{"compound": "orthorhombic Pd3Zn", "space_group": "Pmmm", "system": "cell parameters taken from Rh3Zn", "method": "DFT (r2SCAN)", "electron-phonon coupling parameter": 0.191, "average distance an electron travels between collisions at 300 K [nm]": 18.17}
{"compound": "tetragonal TiSiC2", "space_group": "P-4m2", "system": "pressurized to 15 GPa", "method": "DFT-LDA", "calculated lowest direct bandgap [eV]": 0.272}
{"compound": "Cu2Bi2O2SSe", "space_group": "P4mm", "system": "+1.2% uniaxial strain along [001]", "method": "r²SCAN+D3(BJ)", "average volume per atom [Å^3/atom]": 16}
{"compound": "tetragonal Pt2AuAl", "space_group": "P4/mmm", "method": "MACE-MPA-0 (machine-learned potential)", "polycrystalline shear modulus in the Voigt-Reuss-Hill approximation [GPa]": 65.16, "Hill Young's modulus EH [GPa]": 176.5, "elastic stiffness coefficient c11 [GPa]": 268.7, "elastic stiffness coefficient c12 [GPa]": 163.2, "elastic stiffness coefficient c13 [GPa]": 174.2, "elastic stiffness coefficient c33 [GPa]": 260.0}
{"compound": "trigonal RbLiHgF6", "space_group": "P312", "system": "cell parameters taken from KLiHgF6", "method": "DFT (r2SCAN)", "electronic DOS in a window of about ±0.2 eV centered on the Fermi energy [states/eV per atom]": 1.056}
{"compound": "rhombohedral ordered Ge0.25Si0.75", "space_group": "R3m", "system": "ε_biax = +0.8% in the (0001) plane", "method": "DFT-LDA", "E_strain [meV/atom]": 1.683, "average in-plane normal stress (+ tensile, − compressive) [GPa]": 1.612}
{"compound": "Cu6Ag2Ge", "space_group": "Imm2", "method": "DFT (PBEsol)", "incompressibility [GPa]": 142}
{"compound": "Zn2HgAsI3", "space_group": "Pm", "system": "+2.4% biaxial strain in the (010) plane", "method": "OFR2", "calculated energy band gap [eV]": 0.9}
{"compound": "Ba2CaAl2As4", "space_group": "C2/m", "method": "PET-OMAD-S (machine-learned potential)", "remark": "without LO-TO splitting", "highest phonon wavenumber at q = 0 (without LO–TO splitting) [cm⁻¹]": 362}
{"compound": "tetragonal HfFeGa5", "space_group": "P4/mmm", "system": "uniaxial strain ∥ [100]: -2.4%", "method": "DFT (r2SCAN)", "lattice parameter c [Å]": 6.688, "density [g/cm^3]": 8.921, "average distance from each atom to its closest neighbor [Å]": 2.520, "shortest bond length from Ga to its first coordination sphere [Å]": 2.374, "longest Ga–X distance (X = first-shell neighbor) [Å]": 2.898, "⟨ε⊥⟩ [%]": 0.552}
{"compound": "trigonal AgCuAl", "space_group": "P-3m1", "method": "r²SCAN-L", "electronic DOS in a window of about ±0.2 eV centered on the Fermi energy [states/eV per atom]": 0.224}
{"compound": "monoclinic Be2TeO", "space_group": "Cm", "method": "PET-OMAD-S (machine-learned potential)", "elastic-constant Debye temperature TD [K]": 347.9}
{"compound": "monoclinic CaLaAgS3", "space_group": "P2_1/m", "method": "DFT (PBEsol)", "incompressibility [GPa]": 59}
{"compound": "Ba2MgTeO6", "space_group": "Fm-3m", "method": "PET-OMat-S (machine-learned potential)", "incompressibility [GPa]": 110}
{"compound": "tetragonal SrPd2GeP", "space_group": "I4mm", "method": "DFT (PBEsol)", "elastic stiffness coefficient c33 [GPa]": 160.7, "elastic stiffness coefficient c44 [GPa]": 54.44, "Poisson's ratio (Hill)": 0.306, "polycrystalline P-wave velocity [km/s]": 4.706, "isotropic aggregate VS [km/s]": 2.487, "elastic-constant Debye temperature TD [K]": 314.5}
{"compound": "rhombohedral KSr2O6I", "space_group": "R-3", "method": "DFT (PBEsol)", "hole eff. mass (directional harmonic avg.) [m_e]": 2.514, "polycrystalline shear modulus in the Voigt-Reuss-Hill approximation [GPa]": 24.77, "Hill Young's modulus EH [GPa]": 65.30, "elastic stiffness coefficient c11 [GPa]": 120.0, "elastic stiffness coefficient c12 [GPa]": 48.21}
{"compound": "K4ZnSb2", "space_group": "R-3m", "method": "hybrid DFT (HSE06)", "wavenumber of the lowest-lying optical phonon at the Brillouin zone centre (negative if imaginary) [cm⁻¹]": 25.45}
{"compound": "monoclinic Cu2In", "space_group": "C2/c", "method": "hybrid DFT (HSE06)", "average volume per atom [Å^3/atom]": 15}
{"compound": "chalcopyrite zinc germanium phosphide", "space_group": "I-42d", "method": "LAK", "calculated lowest direct bandgap [eV]": 2.036, "measured": "smallest direct gap = 2.34 eV (300 K, reflectance spectra)"}
{"compound": "monoclinic Ag2In", "space_group": "Cm", "method": "r²SCAN+D4", "average volume per atom [Å^3/atom]": 19}
{"compound": "rhombohedral NiAu2In4", "space_group": "R-3m", "system": "cell parameters taken from PdAu2In4", "method": "r²SCAN+rVV10", "electronic DOS in a window of about ±0.2 eV centered on the Fermi energy [states/eV per atom]": 0.405}
{"compound": "orthorhombic Ir3Mg", "space_group": "Cmmm", "system": "cell parameters taken from Ir3Zn", "method": "HSE12", "calculated energy band gap [eV]": 0.0}
{"compound": "trigonal Cd3SSe2", "space_group": "P3m1", "method": "revM11", "calculated energy band gap [eV]": 6.0}
{"compound": "LaAgPt2Tl2", "space_group": "Cccm", "method": "DFT (PBEsol)", "calculated energy band gap [eV]": 0.0}
{"compound": "trigonal InGaPSb", "space_group": "P3m1", "system": "ε_biax = -1% in the (0001) plane", "method": "DFT (r2SCAN)", "average volume per atom [Å^3/atom]": 27}
{"compound": "In3AlSb4", "space_group": "Amm2", "method": "r²SCAN+D3(BJ)-ATM", "average volume per atom [Å^3/atom]": 33}
{"compound": "CoPt5", "space_group": "P-62m", "method": "DFT (PBEsol)", "elastic stiffness coefficient c13 [GPa]": 207.9, "elastic stiffness coefficient c33 [GPa]": 383.2, "elastic stiffness coefficient c44 [GPa]": 48.55, "largest local spin magnetic moment μ_spin [μB]": 2.130, "Poisson's ratio (Hill)": 0.374, "polycrystalline P-wave velocity [km/s]": 4.317}
{"compound": "trigonal InAl5As3P3", "space_group": "P3m1", "system": "ε_biax = -3% in the (0001) plane", "method": "PET-OMAD-S (machine-learned potential)", "E_strain [meV/atom]": 20.20, "average in-plane normal stress (+ tensile, − compressive) [GPa]": -5.002}
{"compound": "rhombohedral SnGeSb2S5", "space_group": "R3m", "method": "rVV10", "ΔHf [eV atom⁻¹]": -0.4}
{"compound": "Mg2STe", "space_group": "P3m1", "system": "-3% uniaxial strain along [0001], other dimensions held", "method": "vdW-DF3-opt2", "calculated lowest direct bandgap [eV]": 1.578}
{"compound": "cubic Ca3AlO", "space_group": "Pm-3m", "system": "uniaxial strain ∥ [110]: +1%", "method": "hybrid DFT (HSE06)", "calculated energy band gap [eV]": 0.0}
{"compound": "Au4AgIn", "space_group": "C2/m", "system": "+1.6% uniaxial strain along [001]", "method": "hybrid DFT (HSE06)", "remark": "without LO-TO splitting", "highest phonon wavenumber at q = 0 (without LO–TO splitting) [cm⁻¹]": 144}